Computed values

ZrHfS4 (P-3m1), substitutional As impurity at the S site (next to 3 Zr), 1 out of 16
functional: rev-vdW-DF2
lattice parameter a: 3.630 Å
unit-cell edge length c: 11.58 Å
average bond length at the dopant site (3 nearest neighbors): 2.707 Å
relative change in volume per atom: -0.605 %

WAsBr, sheet, under +2% of biaxial strain in its plane
functional: vdW-DF-cx
remark: doubtful
IP: 6.09 eV

monoclinic HfO2 (P21/c), neutral O interstitial, 24-atom cell, Hf-rich
functional: r2SCAN+SOC
remark: doubtful: it includes the strain energy of another functional's geometry
formation energy: 7.43 eV

(010)-oriented Al5Mg surface (C2/m), film thickness 8.8 Å
functional: PBEsol
WF: 3.70 eV